Simulation summary

When a surface O atom (bonded to 3 Hf, and to Si of the adsorbate; 1.4 Å below the adsorbate-free surface's top heavy atom) beside intact adsorbed SiH2(NMe2)2 on hydroxylated monoclinic HfO₂(1̄11) surface (2.3 terminal OH/nm², 2.3 bridging OH/nm²) (coverage 0.76 × 10¹⁴ cm⁻²) is calculated with r2SCAN ΔSCF on r2SCAN+rVV10 geometries (remark: its lab check passed, but had no case like this; a bond of the surface opens), the O 1s core ionization energy (relative to the vacuum level of the surface with no adsorbate, calibrated using one experimental peak) is 536.02 eV, the O 1s chemical shift referenced to the substrate's own O 1s line is 0.81 eV, the initial-state contribution to the substrate-referenced oxygen 1s binding-energy shift is 0.48 eV and the O 1s XPS shift due to final-state effects, measured from the substrate's own peak is 0.33 eV. We ran HSE06 ΔSCF on r2SCAN+rVV10 geometries on an O atom (in CHMnO2; bonded to C; accepting an H bond from O) of the adsorbed product of the step O-Mn(EtCp)* + HCOOH → O-Mn(O2CH)* + EtCpH (earlier: Mn(EtCp)2 binds at O-H and loses EtCp as EtCpH) on silanol-terminated SiO₂ (α-cristobalite, (101) face) with 4.9 single ≡Si–OH sites per nm² (coverage 0.61 × 10¹⁴ cm⁻²) (remark: its lab check passed, but had no case like this; the product may have lower forms) and found that its O 1s core ionization energy (relative to the vacuum level of the surface with no adsorbate, calibrated using one experimental peak) is 537.76 eV and its O 1s chemical shift referenced to the substrate's own O 1s line is -0.19 eV.